| compound | symmetry | system | functional | remark | WF [eV] |
|---|---|---|---|---|---|
| Au2SnBi | P-6m2 | (11-20) surface, 6.7 Å film | DFT-HSE06 | - | 4.46 |
| tetragonal Al2Ta3 (100) | #127 | film thickness 13.8 Å | DFT-r2SCAN | - | 4.33 |
| Ca3Zn2Ge4 | C2/m | (010) surface, 6.3 Å film | r²SCAN+D3(BJ) | - | 3.71 |
| tetragonal W3V3N4 (110) | #99 | film thickness 8.2 Å | DFT-PBEsol | - | 3.74 |
| orthorhombic AgW (001) | #67 | film thickness 9.3 Å | DFT-HSE06 | - | 4.51 |
| Au2Cu3 | R-3m | (0001) surface, 14.3 Å film | DFT-HSE06 | - | 4.43 |
| Rh8W | - | (110)-oriented slab, around 11 Å thick, {100} surface in the parent cubic setting, substitutional Pt on the outermost Rh sites | DFT-r2SCAN | - | 5.26 |
| tetragonal SnCu2Au2 (100) | #127 | film thickness 6.9 Å | SG4 | doubtful | 4.09 |
| SrRhSn | P4/nmm | (100) surface, 13.4 Å film | DFT-HSE06 | - | 3.15 |
| In3AlP4 | R-3m | (11-20) surface, 5.7 Å film | MS-PBEl | - | 4.66 |
| cubic PtSrGe (001) | #198 | film thickness 13.2 Å | DFT-HSE06 | - | 3.28 |
| HfFeRhAl | - | (110) film, about 9 Å thick, with In for the outermost Al | DFT-HSE06 | doubtful | 4.15 |